Formula & Case & Theory & Remark & Result \\
\hline
amorphous SiO$_{2}$ surface bearing 4.1 OH groups per nm² & reaction OH* + triazole → C2H2N3* + H2O (triazole = 1,2,4-triazole), 1.45 nm² supercell, gas pressure 10 Pa & transition-state theory on ωB97M-V//r2SCAN+rVV10 & r2SCAN+rVV10 missed its lab check on sticking probabilities; one patch of a glass that a learned potential made; the slab has a lower form & Arrhenius activation energy of the reaction from the adsorbed state at 250 °C 1.45 eV; log10 of the forward rate constant from the adsorbed state (s⁻¹) at 250 °C -2.5; log10 of the reverse rate constant in s⁻¹ at 250 °C 6.7; log10 γ (γ = reaction probability per collision) at 250 °C -8.7 \\
clean Ru(0001) & reaction Ru(dmbd)(CO)3 → Ru(dmbd)(CO)2* + CO* (Ru(dmbd)(CO)3 = tricarbonyl(2,3-dimethylbutadiene)ruthenium) at a full inhibitor layer of 3-hexyne (bound by hexyne → C6H9* + ½ H2; 3.2 per nm²), 1.57 nm² supercell, gas pressure 10 Pa & transition-state theory on rev-vdW-DF2//r2SCAN+rVV10 & not checked against measurements; with estimated vibrations & Arrhenius activation energy of the reaction from the adsorbed state at 250 °C 1.93 eV; log10 of the forward rate constant from the adsorbed state (s⁻¹) at 250 °C -6.9; log10 of the reverse rate constant in s⁻¹ at 250 °C -6.3; log10 γ (γ = reaction probability per collision) at 250 °C -22.9 \\
amorphous Si$_{3}$N$_{4}$ film surface with NH$_{2}$ and NH site densities of 4.3 and 4.3 nm⁻², respectively & reaction Mo(cht)(CO)3 → Mo(cht)(CO)2* + CO (Mo(cht)(CO)3 = tricarbonyl(cycloheptatriene)molybdenum), 1.16 nm² supercell, gas pressure 10 Pa & transition-state theory on optB88-vdW//r2SCAN+rVV10 & r2SCAN+rVV10 missed its lab check on sticking probabilities; its edge-sharing tetrahedra may be unusually reactive; one patch of a glass that a learned potential made; the slab has a lower form & Arrhenius activation energy of the reaction from the adsorbed state at 250 °C 1.45 eV; log10 of the forward rate constant from the adsorbed state (s⁻¹) at 250 °C -1.8; log10 of the reverse rate constant in s⁻¹ at 250 °C 5.2; log10 γ (γ = reaction probability per collision) at 250 °C -11.0 \\
amorphous HfO2 with 6.7 OH per nm² & reaction O-H* + Hf(NMe2)4 → O-Hf(NMe2)3* + HNMe2 (Hf(NMe2)4 = tetrakis(dimethylamido)hafnium) at a full inhibitor layer of chlorotrimethylsilane (bound by SiMe3Cl + H* → SiC3H9* + HCl; 2.5 per nm²), less one molecule per cell,, 1.19 nm² cell, gas at 10 Pa & transition-state theory on rev-vdW-DF2//r2SCAN+rVV10 & not checked against measurements; from a constrained structure, not a true saddle; one patch of a glass that a learned potential made; with estimated vibrations & Arrhenius activation energy of the reaction from the adsorbed state at 250 °C 0.30 eV; log10 of the forward rate constant from the adsorbed state (s⁻¹) at 250 °C 7.0; log10 of the reverse rate constant in s⁻¹ at 250 °C 11.3; log10 γ (γ = reaction probability per collision) at 250 °C -4.3 \\
bare W(110) & reaction [C2H6N]* + HfI4 → I* + [C2H6N]HfI3 at a full inhibitor layer of bis(dimethylamino)dimethylsilane (bound by SiMe2(NMe2)2 → SiC4H12N* + C2H6N*; 1.3 per nm²), 1.48 nm² cell, gas at 10 Pa & transition-state theory on r2SCAN+rVV10 & not checked against measurements; an unconfirmed saddle; with estimated vibrations & Arrhenius activation energy of the reaction from the adsorbed state at 250 °C 0.74 eV; log10(ν / s⁻¹) of the reaction out of the adsorbed state at 250 °C 12.9; log10 of the forward rate constant from the adsorbed state (s⁻¹) at 250 °C 5.8; log10 of the reverse rate constant in s⁻¹ at 250 °C -2.9; log10 γ (γ = reaction probability per collision) at 250 °C -7.5 \\
clean Cu(111) & reaction [C6H6N]* + Hf(MeCp)2Me(OMe) → Me* + [C6H6N]Hf(MeCp)2(OMe) (Hf(MeCp)2Me(OMe) = methoxo(methyl)bis(methylcyclopentadienyl)hafnium) at a full inhibitor layer of aniline (bound by aniline → C6H6N* + ½ H2; 5.4 per nm²), less one molecule per cell,, 1.48 nm² supercell, gas pressure 10 Pa & transition-state theory on optB88-vdW//r2SCAN+rVV10 & not checked against measurements; a higher saddle may lie on the way; a surface atom is drawn up, over an unknown barrier; an inhibitor lifts off the surface, over an unknown barrier; from a constrained structure, not a true saddle; with estimated vibrations & Arrhenius activation energy of the reaction from the adsorbed state at 250 °C 1.38 eV; log10 of the forward rate constant from the adsorbed state (s⁻¹) at 250 °C -1.7; log10 of the reverse rate constant in s⁻¹ at 250 °C 9.8; log10 γ (γ = reaction probability per collision) at 250 °C -14.9 \\